DFT results

HSE06 gives Na4MnSbO6 [#1] a largest unsigned sphere-projected magnetic moment among manganese sites of 3.40 μ_B. HSE06 predicts that NaPb2IrO6 [#146] has a largest unsigned sphere-projected magnetic moment among iridium sites of 0.87 μ_B and a largest unsigned sphere-projected magnetic moment among oxygen sites of 0.13 μ_B.